crystal, symmetry, theory, remark, highest zone-center phonon frequency [cm-1]
VMoPd, P4/nmm, DFT (r2SCAN), without LO-TO splitting, 265